Simulation summary

DyZnTl (space group No. 194)
functional: r²SCAN
Dy 5d orbital occupancy per atom: 2.3
occupied Dy 5d band center relative to the Fermi level: -2.14 eV
Zn 3d orbital occupancy per atom: 9.9
occupied Zn 3d band center relative to the Fermi level: -7.54 eV
Tl 6s orbital occupancy per atom: 1.4
occupied Tl 6s band center relative to the Fermi level: -7.38 eV

2H-VS2 (space group P63/mmc)
functional: r2SCAN+rVV10 shifted to the HSE06 gap
long-wavelength index of refraction: 3.76
high-frequency relative permittivity: 14.1
refractive index n (λ = 589 nm): 3.59
long-wavelength refractive-index anisotropy: 0.803
optical anisotropy Δn (589 nm): 0.777
direct-transition absorption onset at α = 1 × 10⁴ cm⁻¹: 0.92 eV